DFT results

| Compound | Space group | Theory | Remark | Bulk/shear modulus ratio | v<sub>l</sub> [km/s] | Transverse sound velocity [km/s] | Average elastic wave velocity v<sub>m</sub> [km/s] | Debye temperature (Θ<sub>D</sub>) [K] | Glass limit of κ<sub>lat</sub> [W/m·K] |
|---|---|---|---|---|---|---|---|---|---|
| triclinic C₂₅H₂₄AgN₈O₃P | No. 1 | r²SCAN+rVV10 | - | 2.76 | 3.35 | 1.65 | 1.86 | 255 | 0.79 |
| Sc<sub>8</sub>Ni<sub>2</sub>Zn | C2/m, monoclinic | DFT (r2SCAN) | metallic, and in good metals electrons carry most of the heat | 2.51 | 5.05 | 2.58 | 2.89 | 312 | 0.75 |
| TiCu3Zn9 | C2/m | DFT (r2SCAN) | metallic, and in good metals electrons carry most of the heat | 2.00 | 4.89 | 2.68 | 2.99 | 372 | 1.0 |
| Ca2Pd7GaP3 | I-4m2 | DFT (r2SCAN) | metallic, and in good metals electrons carry most of the heat | 3.67 | 4.84 | 2.16 | 2.44 | 284 | 0.78 |
| LuNiGa<sub>2</sub> | Cmcm, orthorhombic | DFT (r2SCAN) | metallic, and in good metals electrons carry most of the heat | 1.72 | 4.56 | 2.61 | 2.90 | 342 | 0.85 |
| Y<sub>2</sub>AlF<sub>9</sub> | P-3m1, trigonal | DFT (r2SCAN) | - | 2.42 | 6.82 | 3.52 | 3.94 | 455 | 1.2 |
| CaBr<sub>2</sub>·6H<sub>2</sub>O | P321, trigonal | r²SCAN+rVV10 | - | 2.23 | 4.21 | 2.23 | 2.50 | 340 | 1.0 |
| CrVAsO<sub>6</sub> | P4<sub>2</sub>nm, tetragonal | r²SCAN+U | - | 1.81 | 9.05 | 5.10 | 5.68 | 796 | 2.4 |